We ran r2SCAN+rVV10 on the reaction Y-O + H2O → Y-OH + H-O of one molecule with one Y-O bond in amorphous Y2Si2O7 network (at one 2.32 Å bond picked for a low transition state, with the attacked Y bonded to 8 O, and the leaving O to 1 Si and 2 Y at angles of 100° and 163° to the bond, at the transition state) (remark: a learned potential made the glass; other bonds change too; the attacked bond doesn't fully break) and found that its q_Bader(attacked Y) is 2.32 e, its Bader charge on the leaving O atom is -1.53 e, its QTAIM charge of the molecule's O atom is -1.37 e and its q_Bader(transferred H) is 0.64 e.
We ran r2SCAN+rVV10 on the reaction Y-O + HF → Y-F + H-O of one molecule with one Y-O bond in amorphous Y2O3 network (at one 2.32 Å bond picked for a low transition state, with the attacked Y bonded to 6 O, and the leaving O to 3 Y at angles of 96° and 131° to the bond, before the molecule comes) (remark: a learned potential made the glass) and found that its q_Bader(attacked Y) is 2.19 e and its Bader charge on the leaving O atom is -1.45 e.